Compound, Space group, System, Theory, Bulk modulus B [GPa]
Lu₂InH, I4̄m2, -, r2SCAN, 70
ZrCoSi, Pnma, -, r2SCAN, 165
Hf₃Ge₂, P4/mbm, -, r2SCAN, 143
TiNiGa, P6̄2m, nonmagnetic calculation, r2SCAN, 162
WReB₄, Pmma, -, r2SCAN, 339
Sc2Hf5O13, P1, -, r2SCAN, 219
TlLu₂CuS₄, Cmcm, -, r²SCAN+rVV10, 67
ZrNi₂Ge₂, I4/mmm, -, r2SCAN, 162